crystal	space group	case	method	work function φ [eV]	experiment
V2MoFe	Fm-3m	(110) slab, t_film = 4.1 Å	HISS+SOC	4.6	-
Hf2TiN	Immm	(100) slab, t_film = 11.3 Å	vdW-DF-cx	3.1	-
TiPt2	Immm	(010) slab, t_film = 9.4 Å	HSE03+SOC	4.5	-
Hf2Co2Zn	-	(010) slab, thickness t ≈ 10 Å (ordered-cell indices), Cu substitution at the outermost Co sites	rev-vdW-DF2	4.5	-
Ti2MoAl	P4/mmm	(110) slab, t_film = 6.8 Å	rev-vdW-DF2	4.7	-
BaMnCoP2	-	(100) slab, about 8 Å thick, with copper in place of the outermost manganese	GGA-PBEsol	3.8	-
WRu4Al3	I4/mmm	(100) slab, t_film = 6.4 Å	r2SCAN+SOC	4.9	-
Mg3PtAu2	P4/mmm	(110) surface, 6.7 Å film	HSE12s	4.1	-
In2PAs	P-6m2	(11-20) slab, t_film = 9.7 Å	PBEsol+D3(BJ)	5.1	-
SrGa5	P6/mmm	(11-20) slab, t_film = 4.6 Å	GGA-PBEsol	3.8	-
Mo2GaC	R3m	(11-20) slab, t_film = 9.0 Å	N12	3.7	-
TaMoO4	Cmmm	(100) slab, t_film = 13.9 Å	r²SCAN	4.3	-
YbPdZn	Pnma	(001) surface, 11.7 Å film	N12	2.5	-
Y3Sn7	Cmmm	(100) slab, t_film = 8.7 Å	r²SCAN	3.9	-
BaNi2Si	Pmmn	(100) slab, t_film = 10.0 Å	TM	2.7	-
LaGa6	P4/nbm	(101) slab, t_film = 9.4 Å	HSE	4.2	-
CrRu5	Cm	(010) slab, t_film = 8.0 Å	GGA-PBEsol	4.5	-
Co2Pt	-	(110) slab, ~7 Å thick ({100} of the parent cubic lattice), outermost Co replaced by Ni	GGA-PBEsol	5.2	-
Ag2CrO2	-	(10-10) slab, film thickness ~10 Å	GGA-PBEsol	4.5	-
Pd2AgGa	-	(110) slab, film thickness ~8 Å	LDA	5.0	-
LaAuAs	P3m1	(11-20) slab, t_film = 8.8 Å	GGA-PBEsol	4.1	-
Zr2Ni2GeSb	I-42d	(110) slab, t_film = 8.4 Å	r²SCAN	4.2	-
GeTe	P4/m	(110) slab, t_film = 13.8 Å	GGA-PBEsol	4.4	GeTe (R3m): work function = 4.8 eV (2e+20 carriers per cm³, p-type, from Al-Al2O3-GeTe junction, tunnelling)
ZrTiSn	P-62m	(10-10) slab, t_film = 19.3 Å	r2SCAN+SOC	3.8	-